Simulation summary

## monoclinic RuKO$_{3}$ in P2$_{1}$/c, +1% biaxial (001) strain at constant perpendicular cell length
optPBE-vdW results
largest spin moment on one atom: 0.611 μB